First-principles data

Task: estimate the PBEsol result for the (10-10) surface of Zr2CoGa3 in P63/mmc (9.0 Å film).
Answer: vacuum work function 3.74 eV

Q: What does vdW-DF-C09 give for the (101) surface of Sc3PdAg2 in P4/mmm (9.5 Å film)?
A: The vacuum work function is 2.96 eV.

Task: estimate the r2SCAN+rVV10 result for Cr substituting for W in WV2O6 in P42/mnm (1 in 4).
Answer: near-Fermi-level density of states (DOS, window half-width ≈ 0.4 eV) 0.327 states/eV per atom, degree of spin polarisation around E_F 98.78 %, net μ_spin per cell 16 μ_B and highest spin magnetic moment among all atomic sites 2.463 μ_B

Task: estimate the PET-MAD-S 1.6 (machine-learned potential) result for orthorhombic Ti4VAl in Amm2.
Answer: modulus of rigidity (Hill average) 34.33 GPa, polycrystalline Young's modulus (Hill) 93.41 GPa, ω_max(Γ) of the simulation cell 331.9 1/cm, isotropic Poisson ratio (VRH) 0.360, longitudinal sound speed in the polycrystalline material 5.856 km/s and S-wave velocity of the polycrystalline material 2.736 km/s